Computed values

compound & symmetry & method & result \\
\hline
K2ZnO2 & Ibam & DFT (r2SCAN) & dω/dP of the highest-frequency Γ-point mode 8.81 cm⁻¹ per GPa; mode Grüneisen parameter of the highest-frequency zone-center phonon 0.92; pressure slope dν/dP of the highest-wavenumber Raman band 8.81 cm⁻¹ per GPa; γ$_{min}$ for Γ-point modes with ω > 50 cm⁻¹ 0.23; bulk modulus K under hydrostatic loading 52 GPa; frequency of the highest optical mode at q = 0 neglecting LO–TO splitting 496 cm⁻¹ \\
ZnBr$_2$ & P3$_1$21 & DFT (r2SCAN) & dω/dP of the highest-frequency Γ-point mode 5.88 cm⁻¹ per GPa; mode Grüneisen parameter of the highest-frequency zone-center phonon 0.27; pressure slope dν/dP of the highest-wavenumber Raman band 5.88 cm⁻¹ per GPa; γ$_{min}$ for Γ-point modes with ω > 50 cm⁻¹ 0.05; bulk modulus K under hydrostatic loading 10 GPa; frequency of the highest optical mode at q = 0 neglecting LO–TO splitting 227 cm⁻¹ \\
La2NBrCl2 & C2/m & DFT (r2SCAN) & dω/dP of the highest-frequency Γ-point mode 7.06 cm⁻¹ per GPa; mode Grüneisen parameter of the highest-frequency zone-center phonon 0.57; pressure slope dν/dP of the highest-wavenumber Raman band 7.06 cm⁻¹ per GPa; γ$_{min}$ for Γ-point modes with ω > 50 cm⁻¹ 0.34; bulk modulus K under hydrostatic loading 44 GPa; frequency of the highest optical mode at q = 0 neglecting LO–TO splitting 549 cm⁻¹ \\
delafossite InCuO$_2$ & R-3m & DFT (r2SCAN) & dω/dP of the highest-frequency Γ-point mode 6.19 cm⁻¹ per GPa; mode Grüneisen parameter of the highest-frequency zone-center phonon 1.23; pressure slope dν/dP of the highest-wavenumber Raman band 6.19 cm⁻¹ per GPa; γ$_{min}$ for Γ-point modes with ω > 50 cm⁻¹ -0.08; bulk modulus K under hydrostatic loading 133 GPa \\
LuSF & Pnma & DFT (r2SCAN) & dω/dP of the highest-frequency Γ-point mode -0.85 cm⁻¹ per GPa; mode Grüneisen parameter of the highest-frequency zone-center phonon -0.19; pressure slope dν/dP of the highest-wavenumber Raman band -0.85 cm⁻¹ per GPa; γ$_{min}$ for Γ-point modes with ω > 50 cm⁻¹ -0.19; bulk modulus K under hydrostatic loading 90 GPa; frequency of the highest optical mode at q = 0 neglecting LO–TO splitting 395 cm⁻¹ \\
ZnPtLa$_4$ & Pmn2$_1$ & DFT (r2SCAN) & dω/dP of the highest-frequency Γ-point mode 4.65 cm⁻¹ per GPa; mode Grüneisen parameter of the highest-frequency zone-center phonon 1.37; pressure slope dν/dP of the highest-wavenumber Raman band 4.65 cm⁻¹ per GPa; γ$_{min}$ for Γ-point modes with ω > 50 cm⁻¹ -0.79; bulk modulus K under hydrostatic loading 42 GPa; frequency of the highest optical mode at q = 0 neglecting LO–TO splitting 142 cm⁻¹ \\
Zr$_3$LiN$_4$ & I4/mmm & DFT (r2SCAN) & dω/dP of the highest-frequency Γ-point mode 1.94 cm⁻¹ per GPa; mode Grüneisen parameter of the highest-frequency zone-center phonon 0.81; pressure slope dν/dP of the highest-wavenumber Raman band 1.10 cm⁻¹ per GPa; γ$_{min}$ for Γ-point modes with ω > 50 cm⁻¹ 0.48; bulk modulus K under hydrostatic loading 227 GPa; frequency of the highest optical mode at q = 0 neglecting LO–TO splitting 543 cm⁻¹ \\
LuRh2Ge2 & I4/mmm & DFT (r2SCAN) & dω/dP of the highest-frequency Γ-point mode 4.61 cm⁻¹ per GPa; mode Grüneisen parameter of the highest-frequency zone-center phonon 2.38; pressure slope dν/dP of the highest-wavenumber Raman band 4.61 cm⁻¹ per GPa; γ$_{min}$ for Γ-point modes with ω > 50 cm⁻¹ 1.12; bulk modulus K under hydrostatic loading 152 GPa \\
CuNa$_2$RbO$_2$ & Pnnm & DFT (r2SCAN) & dω/dP of the highest-frequency Γ-point mode 9.04 cm⁻¹ per GPa; mode Grüneisen parameter of the highest-frequency zone-center phonon 0.46; pressure slope dν/dP of the highest-wavenumber Raman band 10.21 cm⁻¹ per GPa; γ$_{min}$ for Γ-point modes with ω > 50 cm⁻¹ -1.07; bulk modulus K under hydrostatic loading 34 GPa; frequency of the highest optical mode at q = 0 neglecting LO–TO splitting 662 cm⁻¹ \\